Compound & System & Method & Remark & Energy change from the stoichiometric interface (relative to F2 at 0 K, uncorrected) [eV per F added] \\
\hline
ferroelectric Pca2_1 Hf$_{0.5}$Zr$_{0.5}$O$_2$(111) film sandwiched between Ru(0001) electrodes under short-circuit conditions & cation-ordered monodomain film of 6 cation layers, hcp Ru strained to the film lattice, sharp interfaces, P relative to cubic fluorite, top interface with 1/2 excess F per terminal cation, P toward the bottom electrode & LDA on r2SCAN+rVV10 geometries & not checked against measurements; includes any change in the interface's reconstruction & -3.28 \\